Task: estimate the PBEsol result for the (010) PdAuAg4 surface (C2/m) (8.1 Å film).
Answer: work function φ 4.61 eV

Q: What does SG4 give for the (100) Au2Zn3 surface (Fdd2) (6.9 Å film)?
A: The work function φ is 4.55 eV.

Task: estimate the r²SCAN+rVV10 result for the (110) surface of Ti4Ag3 (I4/mmm) (8.1 Å film).
Answer: work function φ 4.03 eV

Task: estimate the LDA result for the (101) Ti4CoBi2 surface (I4/mcm) (10.9 Å film).
Answer: work function φ 4.00 eV